DFT results

compound & space group & functional & remark & result \\
\hline
Mg$_3$PtO$_2$(BO$_3$)$_2$ & C2/m & DFT (r2SCAN) & - & dE_g/dP 31.4 meV/GPa; calculated band-gap deformation potential dE_g/d ln V -4.78 eV; calculated V(∂E$_g$^dir/∂V) -5.62 eV; modulus of hydrostatic compression 152 GPa \\
Sc6Ru2Al & Immm & DFT (r2SCAN) & - & L* (CIELAB colour) 80; CIELAB a* 0.00; CIELAB b* 4; C*$_{ab}$ 4 \\
LuAl(BO$_3$)$_2$ & R$\bar{3}$ & r2SCAN shifted to the HSE06 gap & - & threshold energy for direct absorption of 1 per micrometer 7.91 eV; calculated absorption onset relative to the band gap 0.13 eV; threshold energy for direct absorption of 10 per micrometer 8.32 eV; linear absorption coefficient (direct transitions, 589 nm) 0.00 per μm; ideal solar conversion efficiency of a 0.5 micron thick PV cell without phonon-assisted absorption 0.0 % \\
Tl3TiBr6 & P21/c & r2SCAN+U+rVV10 & - & 6s-projected electron count per Tl site in the occupied bands 1.9; barycentre of the filled part of the Tl 6s band referenced to the valence band edge E$_v$ -4.05 eV; 6p-projected electron count per Tl site in the occupied bands 0.8; 3d-projected electron count per Ti site in the occupied bands 2.4; barycentre of the filled part of the Ti 3d band referenced to the valence band edge E$_v$ -2.10 eV; 4p-projected electron count per Br site in the occupied bands 5.4 \\
Mg-In-Bi compound MgIn$_4$Bi$_2$ & Cmmm & r2SCAN+rVV10 & - & resistivity × MFP, worst axis 12.3 ×10⁻¹⁶ Ω m² \\
scandium rhodium telluride Sc$_4$RhTe & Pnma & DFT (r2SCAN) & - & Sc-3d N(E$_F$) per eV per Sc atom 0.82; Rh-4d N(E$_F$) per eV per Rh atom 0.19; Te-5s N(E$_F$) per eV per Te atom 0.006; Te-5p N(E$_F$) per eV per Te atom 0.035 \\
Cs3Tb3PuS8 & R-3m & r2SCAN+rVV10 & 4f levels left out & E_above_hull 9 meV per atom; mass per unit volume 4.99 g/cm3; total magnetization excluding 4f moments 4 μB per formula unit \\
lanthanum iron oxide La$_3$FeO$_7$ & Cmcm & r2SCAN+U & - & average Bader volume of La 18.0 Å3; average Bader volume of Fe 6.6 Å3; average Bader volume of O 13.4 Å3 \\
V-Rh-Ir compound V$_2$RhIr & Amm2 & DFT (r2SCAN) & metallic, and in good metals electrons carry most of the heat & bulk-to-shear modulus ratio 2.18; longitudinal acoustic velocity 5.77 km/s; v$_t$ 3.08 km/s; mean sound speed 3.44 km/s; Debye characteristic temperature 430 K; glass limit of κ$_{lat}$ 1.2 W/(m K) \\
FrLa(CO$_3$)$_2$ & C2/c & DFT (r2SCAN) & - & E_above_hull 0.0 meV per atom; mass per unit volume 4.94 g/cm3; E$_{form}$ (SOC) -2.285 eV atom⁻¹ \\
magnesium manganese titanium sulfide Mg$_2$Mn$_3$TiS$_8$ & C2/m & DFT (r2SCAN) & - & average Bader volume of Mg 6.4 Å3; average Bader volume of Mn 10.5 Å3; average Bader volume of Ti 9.0 Å3; average Bader volume of S 27.8 Å3 \\
BAsSe4 & I-4 & r2SCAN+rVV10 & - & m$_n$* parallel to the (001) plane 0.74 m0; electron mass parallel to the c-axis 0.48 m0 \\
RbFe(SeO$_4$)$_2$ & P321 & r2SCAN+U & - & mass per unit volume 3.68 g/cm3 \\
hafnium sulfide HfS$_2$ & R$\bar{3}$m & r2SCAN+rVV10 & - & bulk-to-shear modulus ratio 1.77; longitudinal acoustic velocity 3.35 km/s; v$_t$ 1.90 km/s; mean sound speed 2.11 km/s; Debye characteristic temperature 222 K; glass limit of κ$_{lat}$ 0.49 W/(m K) \\
calcium nickel aluminum silicide CaNiAlSi$_2$ & I$\bar{4}$m2 & DFT (r2SCAN) & - & atomic volume 16.4 Å³/atom \\
CsSb(SO$_4$)$_2$ & P2$_1$2$_1$2$_1$ & DFT (r2SCAN) & - & effective mass of electrons along the crystallographic a axis 0.94 m0; electron effective mass along [010] 1.6 m0; electron mass parallel to the c-axis 22 m0 \\